Computed values

According to r2SCAN on r2SCAN+rVV10 geometries, a C atom (bonded to 3 C and Ru; one of 2 alike) of gaseous bis(ethylcyclopentadienyl)ruthenium (Ru(EtCp)2) (isolated molecule) has a ground-state partial charge on C from Bader analysis of -0.14 e and a final-state partial charge on C from Bader analysis, including the charge of the core hole of -1.19 e.
According to r2SCAN molecular dynamics, one impact of a neutral 25 eV F atom on bare W(110) surface (incident along the normal, on a line that passes 0.87 Å from W at the top and 0.84 Å from W 2.1 Å below the top, slab at 0 K, at the moment of the greatest force on the projectile) (remark: one trajectory, not a mean) has a force acting on the projectile of 83.6 eV/Å, an instantaneous distance of the projectile from the nearest tungsten atom of 1.30 Å, a height of the topmost host atom minus that of the projectile of -0.88 Å and a projectile kinetic energy of 11.58 eV.
According to harmonic transition-state theory on rev-vdW-DF2, the reaction Co(acac)2* → Co(CH3C(O)CHC(CH2)O)(acac)* + H* on Al/Co-terminated CoAl(110) (acac: acetylacetonate) (remark: this method missed its lab check on barriers; the program warned about an electronic state) has a lg(k_rev/s⁻¹) at 300 °C, site-normalised, unit coverages of 5.0.
At the r2SCAN+rVV10//rev-vdW-DF2 level, Al(C₂H₅)₃I(ads) → Al(C₂H₅)₃(ads) + I(ads) on Al-terminated θ-phase CuAl₂(001) (remark: the same calculation in rev-vdW-DF2 missed its lab check; only an estimate, as no saddle converged) shows a forward activation barrier from the adsorbed reactant of 0.55 eV.